Calculated properties

* NiAl in Pm-3m, Fe on Al's site: PBEsol (remark: not checked against measurements) defect formation energy relative to the lowest-energy Fe site at the Ni-rich limit where a native defect becomes spontaneous 0.00 eV, defect formation energy relative to the lowest-energy Fe site at the Al-rich limit where a native defect becomes spontaneous 1.78 eV, formation energy relative to the most stable Fe site, at the midpoint of the chemical potential range 0.79 eV